According to rev-vdW-DF2//r2SCAN+rVV10, the reaction RuO4 → RuO3* + O* at a full inhibitor layer of (dimethylamino)dimethyl(octyl)silane (bound by SiMe2(nOct)(NMe2) → SiC12H28N* + ½ H2; 1.9 per nm²) on clean ruthenium (0001) surface (A = 1.57 nm² per cell) (remark: not checked against measurements; an unconfirmed saddle) has an energy of the transition state with respect to the separated reactants of -4.64 eV and a ΔE_TS, inhibited minus uninhibited surface, each at its best site of -0.10 eV.

According to transition-state theory on optB88-vdW//r2SCAN+rVV10, bis(ethylcyclopentadienyl)ruthenium adsorbed on bare amorphous HfO₂ surface (A = 1.19 nm² per cell) (remark: not checked against measurements; crowded by its periodic images; one patch of a glass that a learned potential made) has an Arrhenius E_a for molecular desorption at 250 °C of 1.39 eV, a log10 of the rate constant for non-dissociative desorption in s⁻¹ at 150 °C of 0.9, a log10 of the rate constant for non-dissociative desorption in s⁻¹ at 250 °C of 4.1, a log10 of the rate constant for non-dissociative desorption in s⁻¹ at 350 °C of 6.3 and a log10 of the rate constant for non-dissociative desorption in s⁻¹ at 450 °C of 7.8.

At the transition-state theory on optB88-vdW//r2SCAN+rVV10 level, HfCl4 adsorbed on a full inhibitor layer of phenol (bound by phenol → C6H5O* + ½ H2; 2.7 per nm²) on clean tungsten (110) surface (1.48 nm² periodic slab, gas held at 10 Pa) (remark: not checked against measurements; with estimated vibrations) shows a log10 of the equilibrium site occupancy (fraction of sites) by the intact molecule at 250 °C, neglecting reactions of -5.9.

According to transition-state theory on rev-vdW-DF2//r2SCAN+rVV10, the reaction Co(CO)3(NO) → Co(CO)2(NO)* + CO* at a full inhibitor layer of aniline (bound by aniline → C6H6N* + ½ H2; 5.4 per nm²) on clean copper (111) surface (1.48 nm² periodic slab, gas held at 10 Pa) (remark: not checked against measurements; a surface atom is drawn up, over an unknown barrier; an unconfirmed saddle; the product can fall back, so it assumes a further step that takes 1 s; with estimated vibrations) has a log10 of the site-normalized net reaction rate in s⁻¹ at 150 °C, with competing channels neglected of -37.2, a log10 of the site-normalized net reaction rate in s⁻¹ at 250 °C, with competing channels neglected of -32.6 and a log10 of the site-normalized net reaction rate in s⁻¹ at 350 °C, with competing channels neglected of -29.4.